Simulation summary

Within hybrid DFT (HSE06), a substitutional bromine impurity at the selenium site (site 1 of 2) in tetragonal La5AlSe8 (I-4, #82) (1/16 substitution) (remark: doubtful) is found to have a computed largest energy gap near the Fermi level of 0.828 eV.

Within DFT (r2SCAN), monoclinic ordered Ga0.25Al0.75As0.5Sb0.5 (Pm, #6) is found to have an average distance from Sb to its 4 nearest neighbors of 2.645 Å.